r²SCAN+rVV10 predicts that WMoIrCo [Pmmm] (keeping the WMoIrPt lattice) has a total magnetic moment per atom of 0.2 μB/atom.

LDA gives MnGaSn [I4mm] (biaxially strained by +1.5% in the (001) plane) a total magnetic moment per atom of 0.0 μB/atom.

PBEsol+SOC predicts that EuCuGe3 [I4mm] has a total magnetic moment per atom of 1.4 μB/atom.

LDA predicts that MnCo2CuN [P4/mmm] has a total magnetic moment per atom of 0.8 μB/atom.